Calculated properties

When Co2O(PO4) in C2/c is calculated with r2SCAN+U, the density is 4.39 g/cm³.
When PdTlPb6 in Cm is calculated with DFT-r2SCAN, the density is 11.09 g/cm³, the energy above competing phases is 29 meV/atom, the cohesive energy is 2.95 eV/atom and the states at Fermi level is 0.53 per eV per atom.
We ran DFT-PBE on Li5OI3 in P4/m and found that its density is 3.81 g/cm³, its energy above competing phases is 113 meV/atom and its cohesive energy is 3.01 eV/atom.
We ran r2SCAN+U on MnUO4 in Imma and found that its density is 7.59 g/cm³ and its energy above competing phases is -19 meV/atom. Measurements on it find a density of 7.54 g/cm³ (X-ray density).
When FeCl3 in Fddd is calculated with r2SCAN+U+rVV10, the density is 2.92 g/cm³ and the energy above competing phases is -73 meV/atom. Experiment gives FeCl3 (R-3) a density of 2.898 g/cm³ (298 K).
When SrPtBi in Pnma is calculated with DFT-PBE, the density is 10.20 g/cm³, the energy above competing phases is -38 meV/atom, the cohesive energy is 4.00 eV/atom and the states at Fermi level is 0.53 per eV per atom.
We ran DFT-r2SCAN on PrMgCu2 in R-3m and found that its density is 6.00 g/cm³, its energy above competing phases is 27 meV/atom and its states at Fermi level is 0.72 per eV per atom.
We ran r2SCAN+U on double perovskite Sr2CrSbO6 in C2/m and found that its density is 6.03 g/cm³ and its energy above competing phases is -50 meV/atom.
We ran DFT-PBE on ScBeGe in P6_3/mmc and found that its density is 4.47 g/cm³, its energy above competing phases is -17 meV/atom, its cohesive energy is 4.45 eV/atom and its states at Fermi level is 0.47 per eV per atom.
When MnF3 in R-3 is calculated with PBE+U, the density is 3.22 g/cm³. Experiment gives MnF3 (triclinic, distorted rhombohedral, P-1) a density of 3.66 g/cm³ (powder, X-ray diffraction).
We ran DFT-r2SCAN on Cs2HfO3 in Cmcm and found that its density is 6.33 g/cm³, its energy above competing phases is -77 meV/atom and its cohesive energy is 5.40 eV/atom.
We ran r2SCAN+rVV10 on Lu2C in R-3m and found that its density is 9.87 g/cm³, its energy above competing phases is -76 meV/atom, its cohesive energy is 6.12 eV/atom and its states at Fermi level is 0.43 per eV per atom.